Calculated properties

Ti₂V₂SSe₇ (P3m1, trigonal), using the Ti₂Mo₂SSe₇ cell parameters | HSE06+D3(BJ) | largest local magnetic moment (spin contribution) 1.278 μ_B